Computed values

BaPbHfSnO6 in P4/mmm, 2 + 2 superlattice by SCAN (remark: doubtful) => hole mass (harmonic mean over directions) 1.654 m_e